1. Al3PNSb in P3m1: DFT-r2SCAN ρ 3.543 g/cm3, mean nearest-neighbour distance 2.213 Å, lattice parameter a 3.758 Å, c-axis lattice parameter 18.98 Å, ⟨d⟩ from the N site to its 4 NNs 2.131 Å